* the reaction Ti(CH3)2Cp2(g) + 7/2 [AlCl3]2(g) + 17/2 H2(g) → Al3Ti(s) + 2 AlCp(g) + 2 Al(CH3)Cl2(g) + 17 HCl(g): ωB97M-V with measured sublimation enthalpies and rev-vdW-DF2's formation energy of the solid (remark: this method missed its lab check) reaction enthalpy ΔH at T = 298 K 22.95 eV